| crystal | symmetry | case | functional | result |
|---|---|---|---|---|
| tetragonal Zn2SiO4 | No. 121 | +1% axial strain along [001] at fixed cross-section | DFT (r2SCAN) | avg. NN distance r_NN 1.734 Å; smallest first-neighbour distance of zinc 1.979 Å; longest Zn bond length in the first coordination shell 1.979 Å |
| monoclinic HgPb2MgTe4 | No. 6 | with the lattice vectors of MgCd2HgTe4 | DFT (r2SCAN) | avg. NN distance r_NN 3.032 Å; average distance from the Pb site to its 4 nearest neighbors 3.216 Å |
| wurtzite MgTe | P63mc | +3% shear strain between [11-20] and [1-100] | DFT (r2SCAN) | avg. NN distance r_NN 2.793 Å; smallest first-neighbour distance of tellurium 2.793 Å; longest Te bond length in the first coordination shell 2.806 Å |
| monoclinic CdMnSr2O2Se2 | No. 8 | with the lattice vectors of Sr2MnZnO2Se2 | DFT (r2SCAN) | avg. NN distance r_NN 2.243 Å; mean distance between the Cd site and its first-shell neighbors 2.097 Å |
| tetragonal In6Ir | No. 123 | biaxially strained by +3% in the (110) plane, cell otherwise fixed | DFT (r2SCAN) | avg. NN distance r_NN 2.926 Å; smallest first-neighbour distance of iridium 2.798 Å; longest Ir bond length in the first coordination shell 2.798 Å |
| rhombohedral PtMo3Hf2 | No. 166 | with the lattice vectors of Hf2Ta3Pt | DFT (r2SCAN) | avg. NN distance r_NN 2.875 Å; average distance from the Mo site to its 6 nearest neighbors 2.722 Å |
| tetragonal Tl2CdSiSe4 | No. 121 | with the lattice vectors of MgTl2SiSe4 | hybrid DFT (HSE06) | avg. NN distance r_NN 2.586 Å; average distance from the Cd site to its 4 nearest neighbors 2.663 Å |
| Sn3Se2Te | C2/c | on the lattice of Pb3Se2Te | DFT (r2SCAN) | avg. NN distance r_NN 2.956 Å; average distance from the Sn site to its 6 nearest neighbors 3.155 Å |